Calculated properties

| Crystal | Space group | System | Theory | Remark | Result |
|---|---|---|---|---|---|
| the reactant complex of the gas-phase oxidative addition Ni(CO)3 + CH3CH2I → Ni(C2H5)I(CO)3 | - | singlet | ωB97X-V | - | C–I distance (bond broken in the reaction) 2.14 Å; MBO(C–I) for the bond broken during the reaction 1.01; Ni-C bond distance (bond that forms during the reaction) 3.69 Å; bond order (Mayer) of the Ni–C bond formed on going from reactants to products 0.00; Ni-I bond distance (bond that forms during the reaction) 2.66 Å; bond order (Mayer) of the Ni–I bond formed on going from reactants to products 0.40 |
| CCHCHCCHO(ads) → CHCCHCHC(ads) + O(ads) on the Rh(211) surface | - | - | rev-vdW-DF2 | this method missed its lab check | activation energy from the adsorbed reactant 0.82 eV |
| α-cristobalite SiO2(101) with 4.9 Si-CH3 per nm² | - | Xe atom (in FXe; bonded to F, and to C of the surface) of reacted XeF2 (split into CH3FXe (with CH3 from the slab, with no bond to the surface) and F (on Si)), coverage 0.61 per nm² | PBEsol ΔSCF on r2SCAN+rVV10 geometries | not checked against measurements; other products may be lower | Xe 3d5/2 binding energy shift relative to Xe bonded to 2 F in gas-phase XeF2 -2.78 eV |
| Cu2O(100) with 5.6 bridging OH per nm² (a model of copper's native oxide) | - | reaction O-H* + Ru(C6H6)(chd) → O-Ru(C6H6)(chd·H)* (Ru(C6H6)(chd) = (benzene)(1,3-cyclohexadiene)ruthenium), 1.43 nm² cell, gas at 10 Pa | transition-state theory on optB88-vdW//r2SCAN+rVV10 | r2SCAN+rVV10 missed its lab check on sticking probabilities; a lower path may exist; the product can fall back, so it assumes a further step that takes 1 s; with estimated vibrations | log10 of the net turnover frequency in s⁻¹ at 150 °C, neglecting competing reactions -11.1; log10 of the net turnover frequency in s⁻¹ at 250 °C, neglecting competing reactions -11.5; log10 of the net turnover frequency in s⁻¹ at 350 °C, neglecting competing reactions -11.8; log10 of the net turnover frequency in s⁻¹ at 450 °C, neglecting competing reactions -12.0 |
| ZrO2, tetragonal, S.G. P42/nmc, 6.25% of cation sites occupied by Si | - | epitaxially strained to the (111) plane of the polar phase at -3% biaxial strain, in its own lowest-energy orientation, single Zr30Si2O64 SQS | r2SCAN+rVV10 | the tetragonal cell is distorted, and is tetragonal only on average | volume per cation site 33.31 Å³; (σ_xx + σ_yy)/2 with z along the plane normal, tensile positive -2.9 GPa |
| bare buckled-dimer Si(100)-p(2×2) + F (16.9 nm⁻²) | - | recoil ejection of SiF3 from the surface, one run with SiF3 recoiling as a unit at an initial 4.183 eV along the outward normal, bound to the surface by 1 Si–Si bond, its Si starting 0.67 Å below the uppermost atom, 1.18 nm² supercell at 0 K | r2SCAN molecular dynamics | - | local moment μ(SiF3) (within atomic spheres, t = 16.99 fs) 0.00 μB; local moment μ(SiF3) (within atomic spheres, t = 39.57 fs) 0.00 μB; local moment μ(SiF3) (within atomic spheres, t = 62.45 fs) 0.00 μB; local moment μ(SiF3) (within atomic spheres, t = 98.41 fs) 0.36 μB |
| gas-phase dissociative electron attachment e⁻ + Ti(vinyl)Cl3 → TiCl3 + C2H3⁻ | - | - | ωB97M-V//ωB97X-D3(BJ) | not checked against measurements; unsure, as CCSD(T) disagrees | minimum energy thermochemically required for the reaction at 0 K 1.70 eV |
| reaction Ru(acac)* + H* → Ru* + Hacac* on Al-terminated RuAl(100) | - | Hacac: acetylacetone (enol), acac: acetylacetonate | harmonic transition-state theory on optB88-vdW//rev-vdW-DF2 | the same calculation in rev-vdW-DF2 missed its lab check on barriers; the barrier may be far too high, as the path may not begin at the reactant's lowest pose; only an estimate, as no saddle converged | log10 of the forward reaction rate per site in s⁻¹ at unit coverages and 200 °C -6.6; log10 of the forward reaction rate per site in s⁻¹ at unit coverages and 300 °C -3.0; log10 of the forward reaction rate per site in s⁻¹ at unit coverages and 400 °C -0.5; log10 k_b (s⁻¹ per site, unit coverages) at 300 °C 3.4 |
| N_O in amorphous In-Ga-Zn-O (In:Ga:Zn = 5:1:3) | - | O site, d(O–Zn) = 1.91, 1.98 Å and d(O–In) = 2.16, 2.23 Å in the defect-free cell, E_F = E_CBM, chemical potentials from ½N2 and ½O2 | DFT-r2SCAN | a learned potential made the glass; not checked against measurements, and a related check on crystals missed; one site in one model | E_f (q = +1) 5.27 eV; E_f (q = -1) 3.98 eV |
| atomic Si adsorbed on Si-terminated C54-TiSi2(111) precovered with 8.8 Si per nm² | - | surface cell area 1.36 nm² | rev-vdW-DF2 | - | net atoms-in-molecules (AIM) charge of the adsorbate 0.03 e; adsorption-induced work function change -0.07 eV; top harmonic vibrational frequency of the adsorbed species 204 cm^-1 |
| cubic MgO | #225 | γ-line for a rigid shift of 1/2[1-10] on the (110) plane, ε_zz = +3% (z ∥ plane normal), enthalpy at the corresponding fixed σ_zz | PBEsol on r2SCAN geometries | not checked against measurements | γ_us (normal relaxation only) 735 mJ/m² |
| methyl-terminated OSG (SiCOH) with Me/Si ≈ 0.33 (Si30C10O55H30 cell) | - | one Cl2 molecule, in a ring of 13 Si and 13 O atoms at the bottleneck of a single cell, with a closest contact of 2.61 Å (Cl–H), centered 1.66 Å from the nearest atom in the unperturbed amorphous structure | rev-vdW-DF2 on r2SCAN+rVV10 geometries | not checked against measurements; the glass is a bond-switching model; a lower path may be missing | E_a for permeation (highest transition state on the easiest route through the glass vs. the free gas) 0.70 eV; migration barrier from the lowest-energy site to the highest saddle point on the most favorable path through the glass 1.21 eV |
| clean (110)-oriented NiAl surface | - | surface Ni atom (bonded to 6 Al and 3 Ni, and to 2 N of the adsorbate; 0.1 Å below the adsorbate-free surface's top heavy atom) beside intact adsorbed N2O, coverage = 1.08/nm2 | RPBE ΔSCF on r2SCAN+rVV10 geometries | its lab check passed, but had no case like this; at best metastable, as a reacted form is lower | binding energy E_b of the nickel 2p3/2 level with respect to the Fermi energy after calibration to one experimental line 852.58 eV; ΔE_B(Ni 2p3/2) relative to the substrate line -0.30 eV |
| SiH3F adsorbed on Si-terminated Mo3Si(110) | - | - | optB88-vdW//rev-vdW-DF2 | the same calculation in rev-vdW-DF2 missed its lab check | binding energy to the surface (negative if bound) -1.43 eV; ΔE_f (vs. HF(g), SiH4(g), H2(g)) -2.59 eV |
| CH2CN(ads) on Co(0001) | - | - | r2SCAN+rVV10//rev-vdW-DF2 | the same calculation in rev-vdW-DF2 missed its lab check | ΔE_f (vs. CH4(g), NH3(g), H2(g)) 2.96 eV |
| β-Si3N4 | - | As(Si), N↑ − N↓ equivalent to 1 μB at q = 0 and 0 μB at q = -1, higher-lying local minimum at q = 0 | DD-r2SCAN | it has rearranged away from the named sites; one charge is never the lowest (negative U); such values missed their lab check | vertical PL energy, conduction band electron captured by the defect at q = 0 3.58 eV; vertical photoionization energy for electron emission from charge state -1 5.55 eV; vertical emission energy for radiative hole capture at charge state -1 1.40 eV; vertical photoionization energy for hole emission from charge state 0 3.37 eV |
| zinc blende Si0.5Ge0.5 | #216 | Re(Si), chemically ordered alloy, total spin moment of 1 μ_B in the 0 charge state and 0 μ_B in the -1 charge state | DD-r2SCAN | such values missed their lab check | luminescence band width at 0 K for capture of an electron by the defect with charge 0 0.08 eV; emission bandwidth at 0 K for hole capture by a center of charge -1 0.08 eV |
| gaseous Si(CH3)3(OC(CH3)(CHC(CH3)(O))) | - | 10 Pa in 100 Pa of N2 | unimolecular rate theory on PBE0-D3(BJ) | the same calculation in ωB97M-V missed its lab check on main-group rates; faster routes may be missing | log k upper limit (base 10, k in s⁻¹) for total one-step unimolecular decomposition at 100 °C -27.6; log k upper limit (base 10, k in s⁻¹) for total one-step unimolecular decomposition at 200 °C -18.7; log k upper limit (base 10, k in s⁻¹) for total one-step unimolecular decomposition at 300 °C -12.3; log k upper limit (base 10, k in s⁻¹) for total one-step unimolecular decomposition at 400 °C -7.7; temperature giving an upper bound of 0.01 s⁻¹ on the total first-order rate constant for one-step unimolecular decomposition 580 °C |
| α-Al2O3(0001) (hydroxylated, bridging OH: 15.3 nm⁻²) | - | band of the antisymmetric Si-C stretch of CH3 bonded to Si (mixed with the rock of CH3 bonded to Si; 2 modes per cell) at the reacting site after the step O-H* + SiMe3(NMe2) → O-SiMe3* + HNMe2, cell area 1.4 nm² | DFT-PBEsol | not checked against measurements; the product may have lower forms | per-cell infrared absorption intensity for light polarized normal to the surface 2.1 km/mol |
| clean (10-10)-oriented AlN surface | - | surface Al atom (bonded to 3 N, and to Ru of the adsorbate; 0.2 Å below the adsorbate-free surface's top heavy atom; one of 2 alike) beside intact adsorbed RuCp2, coverage = 1.08/nm2 | PBEsol ΔSCF on r2SCAN+rVV10 geometries | its lab check passed, but had no case like this; partly dissociated, with a bond stretched by over 18%; its calibration, in a metal, may not carry over | Al 2p3/2 core ionization energy (relative to the vacuum level of the surface with no adsorbate, calibrated using one experimental peak) 78.16 eV |
| 4H-SiC | #186 | Te(C), polytype 4H, cubic (k) C site, charge state +2, N_def = 1E20 cm^-3, direction-averaged, carrier scattering of phonons omitted | r2SCAN + T-matrix and Boltzmann transport | this method missed its lab check on dopants that give free carriers; the defect's scattering is probably a little low | κ_ph at 300 K for a 20 nm phonon-boundary scattering length 23.6 W/(m K); κ_ph at 300 K for a 100 nm phonon-boundary scattering length 47.6 W/(m K); κ_ph at 300 K for a 1000 nm phonon-boundary scattering length 74.3 W/(m K) |
| product complex (PC) of SiCl3(CH2CH2CH3)(g) + Si(OSiH3)3(g) → SiCl2(CH2CH2CH3)(g) + SiCl(OSiH3)3(g) | - | doublet; second reactant: a molecular model of an E′ centre, which is a threefold Si with an unpaired electron; surface modeled: silica | ωB97X-D3(BJ) | - | ΔS with respect to the free reactants at 298 K and 1 bar -200.7 J/(mol K); net Hirshfeld charge on the first reactant moiety -0.03 e; net spin population on the first reactant fragment 0.90 |
| SiH2F2 adsorbed on Ni/Si-terminated NiSi(111) | - | - | detailed balance with unit sticking on rev-vdW-DF2 | this method missed its lab check on binding energies | log10(k_des/s⁻¹) at 200 °C 12.7; log10(k_des/s⁻¹) at 300 °C 13.0; log10(k_des/s⁻¹) at 400 °C 13.2 |
| initially clean Ru(10-10) after adsorption of 26.2 O atoms per nm² | - | reaction O(g) → O(surface), 0.92 nm² surface cell | rev-vdW-DF2//r2SCAN+rVV10 | r2SCAN+rVV10 missed its lab check; a rebuilt layer, which a real surface needn't reach; r2SCAN+rVV10's magnetism here may be an artefact | integral reaction energy at this coverage, averaged from zero coverage -4.87 eV |
| the gas-phase dissociative electron attachment e⁻ + GeH3Br → GeH3⁻ + Br | - | - | r2SCAN-D4//ωB97X-D3(BJ) | not checked against measurements | minimum energy thermochemically required for the reaction at 0 K 1.90 eV |
| hexagonal GaN | - | Hg(Ga), overall spin moment 1 μB when the defect charge is 0, 0 μB when it is -1 | DFT-r2SCAN | from an extrapolated curve; such values missed their lab check | relaxation energy in charge state 0, from the equilibrium geometry of charge state -1 0.24 eV; HR factor, q = 0, starting at the q = -1 geometry 5.4 |
| Al3Lu | Pm-3m | interstitial Al, in an open site, not as a dumbbell, lowest such form found | RPBE + dilute-defect thermodynamics with r2SCAN vibrations | not checked against measurements | lg c_d at thermal equilibrium, 400 °C, stoichiometric material, c_d per lattice site -9.8; log10 of the equilibrium defect site fraction (per lattice site) at 400 °C, 0.2 at.% Al excess -8.0; log10 of the equilibrium defect site fraction (per lattice site) at 400 °C, 0.2 at.% Lu excess -12.1 |
| gas-phase dissociative electron attachment e⁻ + GeH(vinyl) → Ge(vinyl)⁻ + H | - | - | B2GP-PLYP-D3(BJ)//ωB97X-D3(BJ) | not checked against measurements | minimum energy thermochemically required for the reaction at 0 K 1.88 eV |
| cubic Al2La | #227 | V(Al) | DFT-r2SCAN | this method missed its lab check on diffusion in compounds | activation energy for migration 0.93 eV; Q (formation plus migration), stoichiometric crystal at 300 °C 2.31 eV |
| (01-12) InF3 | - | ligand transfer F* + Hhfac → hfac* + HF, which hands hfac to a top In atom (originally bonded to 6 F), 1.17 nm² surface cell | RPBE//r2SCAN+rVV10 | r2SCAN+rVV10 missed its lab check on barriers | E(TS) − E(adsorbed state) 0.81 eV; transition-state energy relative to the separated reactants 0.94 eV; reverse barrier from the adsorbed products 0.26 eV |
| gas-phase dissociation MgCp2 → MgCp + Cp | - | - | r2SCAN-D4//ωB97X-D3(BJ) | not checked against measurements | bond strength (BDE, 0 K) 3.31 eV |
| gaseous Mo(CO)5(OH2)⁻ | - | doublet, in loosely held pieces, anion of: aquapentacarbonylmolybdenum | ωB97X-D3(BJ) | - | zero-point energy 1.716 eV |